Computed values

PBEsol gives orthorhombic Co1 Fe3 Ni4 Pt4 (space group Pmm2) (+2% uniaxial strain along [100], other dimensions held) a density of states within about 0.4 eV of the Fermi energy of 0.918 states/eV per atom, a spin polarization near the Fermi level of -52.99 % and a largest single-site spin moment (m_max) of 3.084 Bohr magnetons. PBE predicts that tetragonal In1 Li1 O1 (space group P4222) (at 8 GPa) has a density of states within about 0.4 eV of the Fermi energy of 0.314 states/eV per atom. r2SCAN gives tetragonal Co2 Fe1 Mn1 Ni2 Pt2 (space group P4/mmm) (+2.4% biaxial strain in the (001) plane, other dimensions held) a density of states within about 0.4 eV of the Fermi energy of 0.721 states/eV per atom, a spin polarization near the Fermi level of -53.38 % and a largest single-site spin moment (m_max) of 3.786 Bohr magnetons. revTPSS predicts that monoclinic ordered W0.75Mo0.25Si2 (space group C2/m) has a density of states within about 0.4 eV of the Fermi energy of 0.118 states/eV per atom.